First-principles data

Within DFT-r2SCAN, a (100) slab of SrPtAl2Si (space group I4mm, No. 107) (10.5 Å thick) is found to have a computed VBM–CBM gap of 0.00 eV.

Within rVV10, PdTa2Te6 (space group C2/m, No. 12) is found to have a computed VBM–CBM gap of 0.00 eV.

Within DFT-PBEsol, Co5Ge3 (space group P6_3/mcm, No. 193) is found to have a computed VBM–CBM gap of 0.00 eV.

Within DFT-PBEsol, NbW2AlN4 (space group P3m1) is found to have a computed VBM–CBM gap of 0.00 eV.

PtGe2 (platinum digermanide) (space group P2_1/c, No. 14) was studied in DFT-HSE06, where its computed VBM–CBM gap equals 0.00 eV. Experiment gives PtGe2 (Pnnm) a band gap of 0 eV (metallic, no gap).

Within r2SCAN+D3(BJ), WSTe (space group Amm2, No. 38) is found to have a computed VBM–CBM gap of 0.00 eV.

ScGaAlP3 (space group C222) was studied in DD-r2SCANH, where its computed VBM–CBM gap equals 2.29 eV.

Within DFT-PBEsol, LiMgPtSb (space group F-43m, No. 216) is found to have a computed VBM–CBM gap of 0.00 eV.

FeNiB (space group Ima2, No. 46) was studied in optB86b-vdW, where its computed VBM–CBM gap equals 0.00 eV.

Within DFT-HSE06, a (010) slab of CsI2Br (cesium bromodiiodide) (space group Pnma, No. 62) (13.1 Å thick) is found to have a computed VBM–CBM gap of 3.00 eV.

Within HSE12, the (100) surface of Fr2PoCl4Br2 (space group I4/mmm) (7.7 Å film) is found to have a computed VBM–CBM gap of 4.41 eV.

PdAu2Al6 (space group Immm, No. 71) was studied in HSEsol+SOC, where its computed VBM–CBM gap equals 0.00 eV.

Within DFT-r2SCAN, a (10-10) slab of CoPdSb2 (space group P-3m1, No. 164) (13.7 Å thick) is found to have a computed VBM–CBM gap of 0.00 eV.

Within HSE12s, a (10-11) slab of Mo3N2 (space group R-3m, No. 166) (9.8 Å thick) is found to have a computed VBM–CBM gap of 0.00 eV.

Within DFT-HSE06, CeCu2In (space group Fm-3m, No. 225) is found to have a computed VBM–CBM gap of 0.00 eV. Measurements on CeCu2In (Fm-3m) find a band gap of 0 eV (cubic Heusler type, a metal, no gap).

The (010) surface of ScCoTiSi2 (space group C2/m) (7.7 Å film) was studied in GAM, where its computed VBM–CBM gap equals 0.00 eV.